compound, symmetry, functional, remark, energy of formation [eV/atom]
Hg6BeTe7, R3m, r2SCAN, -, -0.19
BaGaAlS4, P4/nbm, rev-vdW-DF2, -, -1.50
InAgI4, I-4, PBEsol, -, -0.60
Ba2MgAl7, P-4m2, PBEsol, -, -0.23
SrBa2O3, Immm, LDA, -, -2.85
AuNb2C, P6_3/mmc, PBEsol, -, -0.48
BiRbSe2, R-3m, PET-OMat-S (machine-learned potential), -, -0.77
RuBiK2O6, Fm-3m, BLYP, doubtful: it includes the strain energy of another functional's geometry, -1.23
ZnHg3Cd2S6, Cm, PBEsol, -, -0.44
HfAu2Cu, P4/mmm, HSE06, -, -0.30
TiBaF6, R-3m, PET-MAD-S 1.6 (machine-learned potential), -, -4.01
SnAl7Pt4, P-43m, r²SCAN-L, -, -0.81
SrPd2In, P63/mmc, r2SCAN, -, -0.70
CaMg2PdPt, Cmcm, PET-MAD-S 1.6 (machine-learned potential), -, -0.73
Ti3MoCo2, Fmm2, MS1, doubtful: it includes the strain energy of another functional's geometry, -0.23
CdZnSnSe4, I-4, r2SCAN, -, -0.63
ZnTi4C2P, P-6m2, PBEsol, -, -0.84
ordered Sn0.3Ge0.7, R3m, LDA, -, 0.08
LiHSe, R3m, PET-OMAD-S (machine-learned potential), -, -0.60
ZnAsS, Pmn2_1, SevenNet-l3i5 (machine-learned potential), -, -0.22
Ti3N, P6322, r²SCAN+SOC, -, -1.09
Ti3Pt4, I4/mmm, r²SCAN+rVV10, -, -0.89
ZrPd2Sn, P63/mmc, PET-OMAD-S (machine-learned potential), -, -0.77
AuRu2Ca3, P4/mmm, vdW-DF, doubtful: it includes the strain energy of another functional's geometry, -0.08
PdAuMg, I4mm, r2SCAN, -, -0.53
W3Nb3Ge2Si, P-62m, rMS-RPBEl, -, -0.36
TiCa4SiO8, Cmmm, LDA, doubtful: it includes the strain energy of another functional's geometry, -3.39
ordered Mg0.2Cd0.8Se, R3m, PET-MAD-S 1.6 (machine-learned potential), -, -0.90
Sn3ZnRu4La2, P-4m2, PET-OMat-S (machine-learned potential), -, -0.26
ZrRb2ClI5, I4mm, r²SCAN+rVV10+SOC, -, -1.76
Mg5O2Te3, I-4m2, PBEsol, -, -1.35
Ga3AlAs3Sb, R3m, PET-MAD-S 1.6 (machine-learned potential), -, -0.40